Computed values

## NaBiMoReO8 (I-4)
r2SCAN+U shifted to the HSE06 gap results
refractive index extrapolated to infinite wavelength: 2.44
optical dielectric constant: 5.98
refractive index n (λ = 589 nm): 1.91
long-wavelength birefringence: 0.339
birefringence at 589 nm: 0.651
absorption threshold for vertical transitions at α = 1 μm⁻¹: 1.72 eV

## SrTb2Se4 (Pnma)
r2SCAN+rVV10 shifted to the HSE06 gap results
refractive index extrapolated to infinite wavelength: 2.51
optical dielectric constant: 6.31
refractive index n (λ = 589 nm): 2.71
long-wavelength birefringence: 0.057
birefringence at 589 nm: 0.078
absorption threshold for vertical transitions at α = 1 μm⁻¹: 2.83 eV

## ZnAl2Te4 (P-42m)
r2SCAN+rVV10 shifted to the HSE06 gap results
refractive index extrapolated to infinite wavelength: 2.73
optical dielectric constant: 7.45
refractive index n (λ = 589 nm): 2.99
long-wavelength birefringence: 0.020
birefringence at 589 nm: 0.017
absorption threshold for vertical transitions at α = 1 μm⁻¹: 2.62 eV

## Mg2InAlF8 (C2/m)
r2SCAN shifted to the HSE06 gap results
refractive index extrapolated to infinite wavelength: 1.56
optical dielectric constant: 2.42
refractive index n (λ = 589 nm): 1.59
long-wavelength birefringence: 0.067
birefringence at 589 nm: 0.087
constringence: 24

## LiMn3F7 (Cmcm)
r2SCAN+U shifted to the HSE06 gap results
refractive index extrapolated to infinite wavelength: 1.51
optical dielectric constant: 2.27
refractive index n (λ = 589 nm): 1.52
long-wavelength birefringence: 0.008
birefringence at 589 nm: 0.008
constringence: 72

## CdC4N2H4Cl2 (C2/m)
r2SCAN+rVV10 shifted to the HSE06 gap results
refractive index extrapolated to infinite wavelength: 1.81
optical dielectric constant: 3.26
refractive index n (λ = 589 nm): 1.85
long-wavelength birefringence: 0.247
birefringence at 589 nm: 0.277
constringence: 27

## NaFeF6 (P42nm)
r2SCAN+U shifted to the HSE06 gap results
refractive index extrapolated to infinite wavelength: 1.67
optical dielectric constant: 2.80
refractive index n (λ = 589 nm): 1.73
long-wavelength birefringence: 0.012
birefringence at 589 nm: 0.013
constringence: 15

## PbH2F6 (C2/c)
r2SCAN+rVV10 shifted to the HSE06 gap results
refractive index extrapolated to infinite wavelength: 1.60
optical dielectric constant: 2.55
refractive index n (λ = 589 nm): 1.62
long-wavelength birefringence: 0.065
birefringence at 589 nm: 0.067
constringence: 30